Calculated properties

3C-carborundum, (110) in-plane biaxial strain of +4.5% | HSE06@PBE | computed band-gap energy: 1.94 eV; vs experimental value: unstrained SiC (cubic, F-43m): band gap 2.39 eV (300 K)
Hf2TiC2N (P-3m1) | r2SCAN | product of resistivity and electron mean free path in the ab plane: 12.62 10⁻¹⁶ Ω m² | ρ × λ parallel to the c axis: 29.36 10⁻¹⁶ Ω m² | ν$_{VRH}$: 0.190 | aggregate compressional wave velocity V$_P$: 7.000 km/s | S-wave velocity of the polycrystalline material: 4.332 km/s | Debye characteristic temperature from elastic data: 630.5 K
face-centered cubic titanium | r2SCAN | electron-phonon resistivity at 300 K: 39.7 μΩ-cm; vs experimental value: Ti (hexagonal, P63/mmc): resistivity 41.7 μΩ cm
TaNbMo$_2$ (Fm-3m) | PBEsol | electron-phonon resistivity at 300 K: 4.2 μΩ-cm